Computed values

| crystal | space group | system | method | remark | result |
|---|---|---|---|---|---|
| MgPb2Se2Te | Imm2 | +1.5% biaxial strain in the (010) plane | MACE-MPA-0 (machine-learned potential) | - | total energy per atom referenced to zero strain 4.296 meV per atom; ⟨σ∥⟩ (tension positive) 1.513 GPa |
| WMoO6 | P4cc | -1% biaxial strain in the (100) plane | DFT-PBE | - | total energy per atom referenced to zero strain 1.076 meV per atom; ⟨σ∥⟩ (tension positive) -1.339 GPa |
| In5PAs4 | Cm, #8 | -3% biaxial strain in the (001) plane | DFT-PBEsol | - | total energy per atom referenced to zero strain 14.98 meV per atom; ⟨σ∥⟩ (tension positive) -2.953 GPa |
| Mg6CdZnO8 | P2/m | +1% biaxial strain in the (010) plane | PET-MAD-S 1.6 (machine-learned potential) | - | total energy per atom referenced to zero strain 2.200 meV per atom; ⟨σ∥⟩ (tension positive) 3.468 GPa |
| Na2LaNdO4 | I-4m2, #119 | +3% uniaxial strain along [110], other dimensions held | MACE-MPA-0 (machine-learned potential) | - | total energy per atom referenced to zero strain 8.022 meV per atom; tension-positive uniaxial stress 5.157 GPa |
| Ru2RhCo | Pmm2, #25 | +3% biaxial strain in the (001) plane | DFT-PBEsol | doubtful | total energy per atom referenced to zero strain 39.48 meV per atom |
| Ba2TiSnO6 | P4/mmm | -0.75% biaxial strain in the (001) plane | DFT (LDA) | - | total energy per atom referenced to zero strain 1.684 meV per atom; ⟨σ∥⟩ (tension positive) -2.857 GPa |
| Sc3TiN4 | Pm-3m, #221 | +2% uniaxial strain along [111] | SevenNet-0 (machine-learned potential) | - | total energy per atom referenced to zero strain 3.390 meV per atom; tension-positive uniaxial stress 5.107 GPa |
| Sn2GeSi7 | Cm, #8 | +1% biaxial strain in the (010) plane | GFN1-xTB (tight binding) | - | total energy per atom referenced to zero strain 2.176 meV per atom; ⟨σ∥⟩ (tension positive) 1.395 GPa |
| zinc-blende cuprous chloride | - | +2% uniaxial strain along [001] | GFN1-xTB (tight binding) | - | total energy per atom referenced to zero strain 0.544 meV per atom; tension-positive uniaxial stress 0.426 GPa |
| NbTi3O8 | C2/m | -1.2% biaxial strain in the (001) plane | DFT-PBEsol | - | total energy per atom referenced to zero strain 2.825 meV per atom; ⟨σ∥⟩ (tension positive) -3.495 GPa |
| monoclinic aluminium niobate | - | +3% biaxial strain in the (100) plane | PET-OMAD-S (machine-learned potential) | - | total energy per atom referenced to zero strain 20.01 meV per atom; ⟨σ∥⟩ (tension positive) 8.668 GPa |